Task: estimate the r2SCAN + defect scattering theory result for a vanadium-for-silicon substitution in CoSi (No. 198) (remark: not checked against measurements; only the initial slope, as a whole at.% may add far less; may not be converged with the cell's size).
Answer: dilute-limit defect resistivity per at.% 51.6 μΩ cm per at.%